Simulation summary

We ran transition-state theory on rev-vdW-DF2//r²SCAN+rVV10 (no better than guessing on published processes) on the initial uptake of bis(cyclopentadienyl)cobalt after the inhibitor acetylacetone (enol) (100 Pa; a full layer wherever it stays) on clean Cu(111) surface versus an a-SiO$_{2}$ surface with 4.1 OH groups per nm² (partial pressure of the precursor: 10 Pa) (remark: this method missed its lab check on sticking probabilities; first steps on ideal surfaces, not a film's selectivity; one patch of a glass that a learned potential made; the slab has a lower form; this approach missed its lab check on selectivity; uptake on Cu(111) is rough) and found that its log10 uptake rate on Cu(111) minus log10 uptake rate on SiO$_{2}$ at 150 °C is 6.7, its log10 uptake rate on Cu(111) minus log10 uptake rate on SiO$_{2}$ at 250 °C is 4.2 and its log10 uptake rate on Cu(111) minus log10 uptake rate on SiO$_{2}$ at 350 °C is 2.6.